Computed values

TASK run on Zn-on-Al substitutional defect near the amorphous Al₂O₃/amorphous InGa₃Zn₂O₈ heterointerface, a-Al₂O₃ side, 0.2 Å from interface 2, site with 4 O nearest neighbors (remark: one site in one model; one charge is only metastable; the glass itself may hold the carrier; involves a charge at which the stack's own anions bond to each other; the same calculation in HSE06 missed its lab check) finished: ε(+1/0) − E_VBM, a-InGa₃Zn₂O₈ = 0.12 eV
HSE06-D3(BJ)//r2SCAN+rVV10 run on α-cristobalite SiO₂(101) slab with 4.9 single Si–OH groups per square nanometer of surface, reaction O-H* + POCl3 → O-POCl2* + HCl (first ligand exchange), 1.63 nm² supercell finished: calculated E_gap (thin slab, incl. surface states, before reaction) = 7.75 eV, top of the slab's occupied states referenced to vacuum before the step = -9.19 eV, lowest unoccupied energy level of the starting slab with respect to vacuum = -1.44 eV, calculated E_LUMO − E_HOMO of the thin slab in the TS configuration (surface states counted) = 5.14 eV, calculated thin-slab E_g including surface states after reaction and desorption of any gaseous byproduct = 7.06 eV, E_HOMO − E_vac of the slab after the reaction step with any gaseous product removed = -8.84 eV
r2SCAN ΔSCF on r2SCAN+rVV10 geometries run on NiSi(010) (clean surface, Pnma indexing, b = shortest axis), Cl atom (bonded to Si, and to Ni of the surface) of intact adsorbed SiMe2Cl2, coverage = 0.89/nm2 (remark: its lab check passed, but had no case like this; the thin slab distorts; the surface is metastable, as it has a lower form; at best metastable, as a reacted form is lower) finished: Cl 2p3/2 BE (vs. E_F, one-point calibration to experiment) = 200.41 eV
DFT-LDA run on polar Pca2₁ phase of Hf₀.₅Zr₀.₅O₂ with 3.12 cat.% Ba and compensating vacancies on 1.56% of O sites, (111) thin film, in-plane biaxial strain -1%, one Zr₁₆Hf₁₅BaO₆₃ quasirandom supercell, homogeneous ferroelectric switching along the polar/spacer layer-exchange path (remark: not checked against measurements) finished: switching barrier E_b = 61.3 meV per formula unit, energy of the switched state referenced to the as-built state, dopants staying on the same sites = 37.0 meV per formula unit, switched charge density along c divided by two (P_s) = 53.1 μC/cm²
r2SCAN meta-GGA run on In-Ga-Zn oxide (amorphous, 2:1:3 metal atomic ratio), Zn atom (bonded to 3 O and 1 H; to 4 O without the defect; 1.67 Å from the defect) at an O vacancy holding two H (charge +2; as one H on metal and a hydroxyl; the missing O was bonded to 1 Ga and 3 Zn; nearest metals Zn at 1.9 Å, Zn at 2.0 Å, Zn at 2.3 Å, Ga at 3.1 Å and Zn at 3.4 Å) (remark: such values missed their lab check; a learned potential made the glass) finished: nuclear quadrupole coupling constant C_Q of ⁶⁷Zn = 11.6 MHz, quadrupolar asymmetry parameter η_Q = 0.56
RPBE-D3//r2SCAN+rVV10 run on CF₂ adsorbed on AlN(101̄0) with one NH₂ on each top Al and one H on each top N, non-dissociative adsorption, θ = 1.08 nm⁻² (remark: not checked against measurements; at best metastable, as a reacted form is lower in r2SCAN+rVV10) finished: energy of adsorption, negative when adsorption is favorable = -0.95 eV
r2SCAN meta-GGA run on amorphous In-Ga-Zn oxide (In:Ga:Zn = 1:3:2), O atom (bonded to 2 Ga and 2 Zn; 3.47 Å from the defect) at an O vacancy holding one H (charge +1; as H on metal; the missing O was bonded to 2 Ga and 2 Zn; nearest metals Zn at 1.7 Å, Ga at 1.9 Å, Ga at 2.3 Å, Zn at 2.4 Å and Ga at 3.4 Å) (remark: not checked against measurements; a learned potential made the glass; without the cell's charged background, about 0.2 eV higher per unit of positive charge; with the core hole its sign may differ) finished: initial-state ΔBE(O 1s) vs. the O mean in the defect-free film = 0.20 eV, change in the atom's initial-state O 1s binding energy on introducing the defect = -0.21 eV
LAK on r2SCAN geometries run on In-Ga-Zn oxide (amorphous, 1:3:6 metal atomic ratio), H atom (of a hydroxyl; nearest O at 0.967 and 2.54 Å; its O has Zn at 2.02 Å (which has 4 O), Ga at 2.10 Å (5 O), Zn at 2.28 Å (3 O)) at interstitial H (charge -1; as a hydroxyl; nearest metals Zn at 2.3 Å, Zn at 2.5 Å, Ga at 2.6 Å, Ga at 2.6 Å and Zn at 2.7 Å) (remark: such values missed their lab check, which had only other elements; a learned potential made the glass; it may ionize in a larger cell; metals trap two of the electrons, and in HSE06 such forms are almost never as stable as charge +1) finished: ²H QCC (C_Q) = 0.301 MHz, quadrupolar asymmetry parameter η_Q = 0.01
optB86b-vdW on r2SCAN geometries run on zirconium monocarbide (ZrC) (space group Fm3̄m, No. 225), substitutional Mn on the Zr site (MnZr), Δμ_i ≤ 0 and vacancy E_f ≥ 0 as the only bounds on the rich limits, no limits from other compounds (remark: not checked against measurements) finished: defect formation energy of dissolved Mn, Zr-rich chemical potentials, bulk Mn reference = 3.06 eV, defect formation energy of dissolved Mn, C-rich chemical potentials, bulk Mn reference = 1.87 eV
PBE0-D3(BJ)/SMD//B3LYP-D4 run on Si–O bond cleavage in Si(OH)₂F-OSiH₃ (a cluster model of SiO₂) by HF in aqueous solution, 1 M etchant, 6 more waters treated explicitly, associative channel, distinct from the lowest-lying path found (remark: this method missed its lab check) finished: free energy of activation ΔG_act (25 °C, max. rise from reactants or any prior minimum) = 42.5 kJ/mol
LAK on r2SCAN geometries run on non-crystalline Ga₂O₃, H on metal at an O vacancy holding two H (charge +2) (remark: such values missed their lab check, which had only other elements; a learned potential made the glass) finished: mean magnitude of the ²H quadrupolar coupling constant C_Q over 8 sites = 0.075 MHz, minimum magnitude of the ²H quadrupolar coupling constant C_Q over 8 sites = 0.060 MHz, unsigned quadrupolar coupling C_Q of the ²H nucleus, greatest value among 8 sites = 0.101 MHz, standard deviation (1σ) of the magnitude of the ²H quadrupolar coupling constant C_Q over 8 sites = 0.015 MHz
r2SCAN meta-GGA run on H diffusion along the Σ7 (21-30)[0001] symmetric tilt grain boundary in hcp Ru (remark: this method missed its lab check) finished: activation energy for migration of interstitial H along [0001] = 0.13 eV, activation energy for migration of interstitial H along [45̄10] = 0.96 eV
HSE06-D3(BJ)//r2SCAN+rVV10 run on hydroxylated α-Al2O3(0001), with 15.3 bridging OH per nm², reaction O-H* + Si(NCO)4 → O-Si(NCO)3* + HNCO (first ligand exchange), 1.37 nm² cell (remark: not checked against measurements) finished: initial-state adsorption energy ΔE_ads (negative if energetically favourable) = -1.04 eV, reaction energy after byproduct desorption, relative to the separated reactants = -0.79 eV, reaction energy ΔE at the best site sampled, with reactants and products at infinite separation = -1.21 eV, ΔE (separated reactants → adsorbed products, before desorption) = -1.43 eV, E_des of the gas-phase product = 0.64 eV
PBE0-D3(BJ) on a saddle from the learned potential OrbMol-v2 run on the gas-phase ligand exchange Rh(acac)(cod) + SiH2Cl2 → RhH(cod) + SiHCl2OC(CH3)(CHC(CH3)(O)), acac: acetylacetonate, cod: 1,5-cyclooctadiene (remark: not checked against measurements; DFT didn't confirm this saddle) finished: electronic energy of the singlet transition state relative to the separated reactants = 102.2 kJ/mol
RPBE run on Zn6 cluster on Ti(0001), putative global minimum, unreacted with the surface (remark: the same calculation in r2SCAN+rVV10 missed its lab check; a larger cell may hold a lower, longer shape; the slab's magnetism may be an artefact) finished: E_b/n relative to isolated adatoms (positive = attractive) = 0.06 eV, dissociation energy for loss of one atom as an isolated adatom = 0.15 eV, ΔE per atom relative to bulk metal = -0.50 eV, energy released per atom on forming the adsorbed cluster from free gas-phase atoms (positive if exothermic) = 1.24 eV, energy cost of dividing into two surface-bound clusters with 4 and 2 atoms = 0.12 eV, energy cost of dividing into two surface-bound clusters with 3 and 3 atoms = 0.06 eV
r2SCAN+rVV10 run on clean buckled-dimer Ge(100)-p(2×2), reaction AlMe2(OiPr) → AlMe(OiPr)* + Me* (dissociative adsorption), 1.28 nm² surface cell finished: bond distance of the new Al-Ge bond in the product state = 2.46 Å, bond distance of the new C-Ge bond in the product state = 1.97 Å